Computed values

1. NaAlSi3O8 [C2, no. 5], element: Na: a learned potential, harmonic, on a structure that the potential relaxed and DFT didn't frequency of the softest zone-centre optic mode with a machine-learning interatomic potential (negative when imaginary) 53 cm^-1, highest Γ-point phonon frequency without LO-TO splitting (machine-learning potential) 1129 cm^-1, minimum phonon frequency over cell-doubling q-points with a machine-learned interatomic potential (negative values denote imaginary frequencies) 44 cm^-1, most negative phonon frequency (MLIP, 0 if no imaginary modes) 0 cm^-1, phonon ω_max (MLIP) 1199 cm^-1, average phonon frequency from a machine-learning interatomic potential 522 cm^-1
2. SnS [P2_1/m, no. 11]: PET-MAD, harmonic, on a structure that the potential relaxed and DFT didn't frequency of the softest zone-centre optic mode with a machine-learning interatomic potential (negative when imaginary) 49 cm^-1, highest Γ-point phonon frequency without LO-TO splitting (machine-learning potential) 243 cm^-1, minimum phonon frequency over cell-doubling q-points with a machine-learned interatomic potential (negative values denote imaginary frequencies) 34 cm^-1, most negative phonon frequency (MLIP, 0 if no imaginary modes) 0 cm^-1, phonon ω_max (MLIP) 288 cm^-1, average phonon frequency from a machine-learning interatomic potential 141 cm^-1
3. AcAu3 [Fm-3m, no. 225]: PET-OMat, harmonic (on a structure that the potential relaxed and DFT didn't) frequency of the softest zone-centre optic mode with a machine-learning interatomic potential (negative when imaginary) 40 cm^-1, highest Γ-point phonon frequency without LO-TO splitting (machine-learning potential) 99 cm^-1, minimum phonon frequency over cell-doubling q-points with a machine-learned interatomic potential (negative values denote imaginary frequencies) -32 cm^-1, most negative phonon frequency (MLIP, 0 if no imaginary modes) -32 cm^-1, phonon ω_max (MLIP) 102 cm^-1
4. Cs2GaIBr6 [P-42_1c, no. 114]: a learned potential, harmonic, on a structure that the potential relaxed and DFT didn't frequency of the softest zone-centre optic mode with a machine-learning interatomic potential (negative when imaginary) -14 cm^-1, highest Γ-point phonon frequency without LO-TO splitting (machine-learning potential) 304 cm^-1, minimum phonon frequency over cell-doubling q-points with a machine-learned interatomic potential (negative values denote imaginary frequencies) -13 cm^-1, most negative phonon frequency (MLIP, 0 if no imaginary modes) -14 cm^-1, phonon ω_max (MLIP) 309 cm^-1
5. NaCa3SbO6 [R-3c], element: Sb: a learned potential, harmonic, on a structure that the potential relaxed and DFT didn't frequency of the softest zone-centre optic mode with a machine-learning interatomic potential (negative when imaginary) 126 cm^-1, highest Γ-point phonon frequency without LO-TO splitting (machine-learning potential) 697 cm^-1, minimum phonon frequency over cell-doubling q-points with a machine-learned interatomic potential (negative values denote imaginary frequencies) 82 cm^-1, most negative phonon frequency (MLIP, 0 if no imaginary modes) 0 cm^-1, phonon ω_max (MLIP) 720 cm^-1, average phonon frequency from a machine-learning interatomic potential 332 cm^-1
6. Ba3AsN [P63/mmc], element: Ba: PET-OMAD, harmonic (on a structure that the potential relaxed and DFT didn't) frequency of the softest zone-centre optic mode with a machine-learning interatomic potential (negative when imaginary) -30 cm^-1, highest Γ-point phonon frequency without LO-TO splitting (machine-learning potential) 477 cm^-1, minimum phonon frequency over cell-doubling q-points with a machine-learned interatomic potential (negative values denote imaginary frequencies) -27 cm^-1, most negative phonon frequency (MLIP, 0 if no imaginary modes) -30 cm^-1, phonon ω_max (MLIP) 477 cm^-1
7. KBSe2 [Fddd, no. 70], element: K: a learned potential, harmonic, on a structure that the potential relaxed and DFT didn't frequency of the softest zone-centre optic mode with a machine-learning interatomic potential (negative when imaginary) 29 cm^-1, highest Γ-point phonon frequency without LO-TO splitting (machine-learning potential) 729 cm^-1, minimum phonon frequency over cell-doubling q-points with a machine-learned interatomic potential (negative values denote imaginary frequencies) 18 cm^-1, most negative phonon frequency (MLIP, 0 if no imaginary modes) 0 cm^-1, phonon ω_max (MLIP) 737 cm^-1, average phonon frequency from a machine-learning interatomic potential 237 cm^-1
8. Pb4B5P5O24 [R3]: a learned potential, harmonic, on a structure that the potential relaxed and DFT didn't frequency of the softest zone-centre optic mode with a machine-learning interatomic potential (negative when imaginary) 30 cm^-1, highest Γ-point phonon frequency without LO-TO splitting (machine-learning potential) 1335 cm^-1, minimum phonon frequency over cell-doubling q-points with a machine-learned interatomic potential (negative values denote imaginary frequencies) 30 cm^-1, most negative phonon frequency (MLIP, 0 if no imaginary modes) 0 cm^-1, phonon ω_max (MLIP) 1336 cm^-1, average phonon frequency from a machine-learning interatomic potential 553 cm^-1
9. ThB2P2O10 [Pc, no. 7]: PET-MAD, harmonic, on a structure that the potential relaxed and DFT didn't frequency of the softest zone-centre optic mode with a machine-learning interatomic potential (negative when imaginary) 61 cm^-1, highest Γ-point phonon frequency without LO-TO splitting (machine-learning potential) 1419 cm^-1, minimum phonon frequency over cell-doubling q-points with a machine-learned interatomic potential (negative values denote imaginary frequencies) 26 cm^-1, most negative phonon frequency (MLIP, 0 if no imaginary modes) 0 cm^-1, phonon ω_max (MLIP) 1445 cm^-1, average phonon frequency from a machine-learning interatomic potential 547 cm^-1
10. GaMoO4 [C2/m, no. 12]: a learned potential, harmonic, on a structure that the potential relaxed and DFT didn't frequency of the softest zone-centre optic mode with a machine-learning interatomic potential (negative when imaginary) 109 cm^-1, highest Γ-point phonon frequency without LO-TO splitting (machine-learning potential) 865 cm^-1, minimum phonon frequency over cell-doubling q-points with a machine-learned interatomic potential (negative values denote imaginary frequencies) 49 cm^-1, most negative phonon frequency (MLIP, 0 if no imaginary modes) 0 cm^-1, phonon ω_max (MLIP) 904 cm^-1, average phonon frequency from a machine-learning interatomic potential 408 cm^-1
11. LiH3SeO5 [P1, no. 1]: a learned potential, harmonic, on a structure that the potential relaxed and DFT didn't frequency of the softest zone-centre optic mode with a machine-learning interatomic potential (negative when imaginary) 62 cm^-1, highest Γ-point phonon frequency without LO-TO splitting (machine-learning potential) 2956 cm^-1, minimum phonon frequency over cell-doubling q-points with a machine-learned interatomic potential (negative values denote imaginary frequencies) -28 cm^-1, most negative phonon frequency (MLIP, 0 if no imaginary modes) -28 cm^-1, phonon ω_max (MLIP) 2976 cm^-1
12. CsTe4 [P21/c]: a learned potential, harmonic, on a structure that the potential relaxed and DFT didn't frequency of the softest zone-centre optic mode with a machine-learning interatomic potential (negative when imaginary) -7 cm^-1, highest Γ-point phonon frequency without LO-TO splitting (machine-learning potential) 183 cm^-1, minimum phonon frequency over cell-doubling q-points with a machine-learned interatomic potential (negative values denote imaginary frequencies) -8 cm^-1, most negative phonon frequency (MLIP, 0 if no imaginary modes) -8 cm^-1, phonon ω_max (MLIP) 184 cm^-1
13. Ti2TaH2 [I4/mmm, no. 139], element: Ta: PET-OMAD, harmonic (on a structure that the potential relaxed and DFT didn't) frequency of the softest zone-centre optic mode with a machine-learning interatomic potential (negative when imaginary) 128 cm^-1, highest Γ-point phonon frequency without LO-TO splitting (machine-learning potential) 1328 cm^-1, minimum phonon frequency over cell-doubling q-points with a machine-learned interatomic potential (negative values denote imaginary frequencies) 54 cm^-1, most negative phonon frequency (MLIP, 0 if no imaginary modes) 0 cm^-1, phonon ω_max (MLIP) 1328 cm^-1, average phonon frequency from a machine-learning interatomic potential 600 cm^-1
14. LaIn7P8S32 [I-4, no. 82]: a learned potential, harmonic, on a structure that the potential relaxed and DFT didn't frequency of the softest zone-centre optic mode with a machine-learning interatomic potential (negative when imaginary) -17 cm^-1, highest Γ-point phonon frequency without LO-TO splitting (machine-learning potential) 611 cm^-1, minimum phonon frequency over cell-doubling q-points with a machine-learned interatomic potential (negative values denote imaginary frequencies) -21 cm^-1, most negative phonon frequency (MLIP, 0 if no imaginary modes) -21 cm^-1, phonon ω_max (MLIP) 611 cm^-1
15. ScP [Fm-3m, no. 225]: PET-MAD, harmonic (on a structure that the potential relaxed and DFT didn't) frequency of the softest zone-centre optic mode with a machine-learning interatomic potential (negative when imaginary) 291 cm^-1, highest Γ-point phonon frequency without LO-TO splitting (machine-learning potential) 291 cm^-1, minimum phonon frequency over cell-doubling q-points with a machine-learned interatomic potential (negative values denote imaginary frequencies) 135 cm^-1, most negative phonon frequency (MLIP, 0 if no imaginary modes) 0 cm^-1, phonon ω_max (MLIP) 360 cm^-1, average phonon frequency from a machine-learning interatomic potential 235 cm^-1
16. NaAlF4 [P2_1/m, no. 11]: a learned potential, harmonic, on a structure that the potential relaxed and DFT didn't frequency of the softest zone-centre optic mode with a machine-learning interatomic potential (negative when imaginary) 51 cm^-1, highest Γ-point phonon frequency without LO-TO splitting (machine-learning potential) 755 cm^-1, minimum phonon frequency over cell-doubling q-points with a machine-learned interatomic potential (negative values denote imaginary frequencies) 6 cm^-1, most negative phonon frequency (MLIP, 0 if no imaginary modes) 0 cm^-1, phonon ω_max (MLIP) 850 cm^-1, average phonon frequency from a machine-learning interatomic potential 330 cm^-1
17. Y2NiAu3Ge4 [P-4m2, no. 115], element: Y: a learned potential, harmonic, on a structure that the potential relaxed and DFT didn't frequency of the softest zone-centre optic mode with a machine-learning interatomic potential (negative when imaginary) 28 cm^-1, highest Γ-point phonon frequency without LO-TO splitting (machine-learning potential) 287 cm^-1, minimum phonon frequency over cell-doubling q-points with a machine-learned interatomic potential (negative values denote imaginary frequencies) 10 cm^-1, most negative phonon frequency (MLIP, 0 if no imaginary modes) 0 cm^-1, phonon ω_max (MLIP) 287 cm^-1, average phonon frequency from a machine-learning interatomic potential 131 cm^-1
18. KHg2 [P6/mmm]: PET-OMAD, harmonic (on a structure that the potential relaxed and DFT didn't) frequency of the softest zone-centre optic mode with a machine-learning interatomic potential (negative when imaginary) 33 cm^-1, highest Γ-point phonon frequency without LO-TO splitting (machine-learning potential) 111 cm^-1, minimum phonon frequency over cell-doubling q-points with a machine-learned interatomic potential (negative values denote imaginary frequencies) -28 cm^-1, most negative phonon frequency (MLIP, 0 if no imaginary modes) -28 cm^-1, phonon ω_max (MLIP) 145 cm^-1
19. NiPdH2 [P4/nmm, no. 129], element: H: PET-OMat, harmonic (on a structure that the potential relaxed and DFT didn't) frequency of the softest zone-centre optic mode with a machine-learning interatomic potential (negative when imaginary) -277 cm^-1, highest Γ-point phonon frequency without LO-TO splitting (machine-learning potential) 1049 cm^-1, minimum phonon frequency over cell-doubling q-points with a machine-learned interatomic potential (negative values denote imaginary frequencies) -278 cm^-1, most negative phonon frequency (MLIP, 0 if no imaginary modes) -278 cm^-1, phonon ω_max (MLIP) 1050 cm^-1
20. BiB3S6 [P2_1/c, no. 14]: a learned potential, harmonic, on a structure that the potential relaxed and DFT didn't frequency of the softest zone-centre optic mode with a machine-learning interatomic potential (negative when imaginary) 21 cm^-1, highest Γ-point phonon frequency without LO-TO splitting (machine-learning potential) 1007 cm^-1, minimum phonon frequency over cell-doubling q-points with a machine-learned interatomic potential (negative values denote imaginary frequencies) 12 cm^-1, most negative phonon frequency (MLIP, 0 if no imaginary modes) 0 cm^-1, phonon ω_max (MLIP) 1012 cm^-1, average phonon frequency from a machine-learning interatomic potential 364 cm^-1
21. CsAsF4 [P2_1, no. 4]: a learned potential, harmonic, on a structure that the potential relaxed and DFT didn't frequency of the softest zone-centre optic mode with a machine-learning interatomic potential (negative when imaginary) 21 cm^-1, highest Γ-point phonon frequency without LO-TO splitting (machine-learning potential) 658 cm^-1, minimum phonon frequency over cell-doubling q-points with a machine-learned interatomic potential (negative values denote imaginary frequencies) -19 cm^-1, most negative phonon frequency (MLIP, 0 if no imaginary modes) -19 cm^-1, phonon ω_max (MLIP) 679 cm^-1
22. K2CaSnS4 [I-42m, no. 121]: a learned potential, harmonic, on a structure that the potential relaxed and DFT didn't frequency of the softest zone-centre optic mode with a machine-learning interatomic potential (negative when imaginary) 85 cm^-1, highest Γ-point phonon frequency without LO-TO splitting (machine-learning potential) 356 cm^-1, minimum phonon frequency over cell-doubling q-points with a machine-learned interatomic potential (negative values denote imaginary frequencies) -57 cm^-1, most negative phonon frequency (MLIP, 0 if no imaginary modes) -57 cm^-1, phonon ω_max (MLIP) 376 cm^-1
23. Gd2OsIrH4 [Amm2], element: H: a learned potential, harmonic, on a structure that the potential relaxed and DFT didn't frequency of the softest zone-centre optic mode with a machine-learning interatomic potential (negative when imaginary) 99 cm^-1, highest Γ-point phonon frequency without LO-TO splitting (machine-learning potential) 1755 cm^-1, minimum phonon frequency over cell-doubling q-points with a machine-learned interatomic potential (negative values denote imaginary frequencies) 50 cm^-1, most negative phonon frequency (MLIP, 0 if no imaginary modes) 0 cm^-1, phonon ω_max (MLIP) 1766 cm^-1, average phonon frequency from a machine-learning interatomic potential 642 cm^-1
24. KNa2BeF5 [I4/mcm, no. 140], element: Na: a learned potential, harmonic, on a structure that the potential relaxed and DFT didn't frequency of the softest zone-centre optic mode with a machine-learning interatomic potential (negative when imaginary) 61 cm^-1, highest Γ-point phonon frequency without LO-TO splitting (machine-learning potential) 877 cm^-1, minimum phonon frequency over cell-doubling q-points with a machine-learned interatomic potential (negative values denote imaginary frequencies) 17 cm^-1, most negative phonon frequency (MLIP, 0 if no imaginary modes) 0 cm^-1, phonon ω_max (MLIP) 945 cm^-1, average phonon frequency from a machine-learning interatomic potential 290 cm^-1
25. IrSi2 [Fm-3m, no. 225]: a learned potential, harmonic, on a structure that the potential relaxed and DFT didn't frequency of the softest zone-centre optic mode with a machine-learning interatomic potential (negative when imaginary) 273 cm^-1, highest Γ-point phonon frequency without LO-TO splitting (machine-learning potential) 319 cm^-1, minimum phonon frequency over cell-doubling q-points with a machine-learned interatomic potential (negative values denote imaginary frequencies) 56 cm^-1, most negative phonon frequency (MLIP, 0 if no imaginary modes) 0 cm^-1, phonon ω_max (MLIP) 372 cm^-1, average phonon frequency from a machine-learning interatomic potential 240 cm^-1
26. SrCaRh2Si4 [Amm2, no. 38], element: Rh: a learned potential, harmonic, on a structure that the potential relaxed and DFT didn't frequency of the softest zone-centre optic mode with a machine-learning interatomic potential (negative when imaginary) 50 cm^-1, highest Γ-point phonon frequency without LO-TO splitting (machine-learning potential) 415 cm^-1, minimum phonon frequency over cell-doubling q-points with a machine-learned interatomic potential (negative values denote imaginary frequencies) 33 cm^-1, most negative phonon frequency (MLIP, 0 if no imaginary modes) 0 cm^-1, phonon ω_max (MLIP) 416 cm^-1, average phonon frequency from a machine-learning interatomic potential 207 cm^-1